r2SCAN+rVV10 predicts that InOBr on ZrSSe has a binding energy of 11.0 meV/Å², a spacing of 3.42 Å and an interface dipole of -0.0510 eV.